r²SCAN on r²SCAN+rVV10 geometries gives a Cl atom (in Cl3Si; bonded to Si) of the adsorbed product of the step SiCl3* → SiCl2* + Cl* (earlier: Si2Cl6 dissociates at its bond to SiCl3; SiCl3 = trichlorosilyl) on bare α-Al2O3 (0001) substrate (θ = 0.73 nm⁻²) (remark: the product may have lower forms) a ground-state Bader charge of Cl of -0.74 e, a net Bader charge of the core-ionized chlorine atom, core-hole charge included of 0.01 e and an adsorbate's uptake of Bader electrons in response to core ionisation (overstates the charge transfer) of 0.15.

r²SCAN on r²SCAN+rVV10 geometries gives a Cl atom (in Cl3Ti; bonded to Ti) of the adsorbed product of the step TiCl4 → TiCl3* + Cl* on clean Ir(111) surface (θ = 0.98 nm⁻²) (remark: the product may have lower forms) a ground-state Bader charge of Cl of -0.56 e, a net Bader charge of the core-ionized chlorine atom, core-hole charge included of 0.04 e and an adsorbate's uptake of Bader electrons in response to core ionisation (overstates the charge transfer) of 0.68.